* triclinic PtS2Br6 (No. 2): r2SCAN+rVV10 lattice energy UL 173.1 kJ/mol
* TaXeF7 (P1): r2SCAN+D4 lattice energy UL 74.9 kJ/mol